DFT results

monoclinic ZrO2 in P21/c, Cl on O's site, charge 0, spin 1/2, on the O site with 3 Zr at a mean 2.09 Å, about C1 symmetry, nucleus: Zr with 7 O at 2.06 to 2.28 Å, 3.12 Å from the atom with the most spin | HSE06 (remark: hardly checked against measurements for such a metal; much of the isotropic part may be the PAW potential's error; the isotropic part is numerically unsure by about 3 MHz; the orbital term is left out, and may be large; the isotropic part lacks core polarization) | isotropic component of the ⁹¹Zr hyperfine tensor: 30.8 MHz
HZO (HfZrO4) in Pc, No. 7, Vac_{Hf}–Vac_{O} complex, polar orthorhombic phase, Hf and Zr in alternate (001) planes, charge -3, spin 1/2, on the O site with 2 Hf and 1 Zr at a mean 2.11 Å, about C1 symmetry, nucleus: Zr with 7 O at 2.04 to 2.28 Å, 3.55 Å from the atom with the most spin | HSE06 (remark: hardly checked against measurements for such a metal; much of the isotropic part may be the PAW potential's error; the isotropic part is numerically unsure by about 3 MHz; the orbital term is left out, and may be large; the isotropic part lacks core polarization) | isotropic component of the ⁹¹Zr hyperfine tensor: -16.5 MHz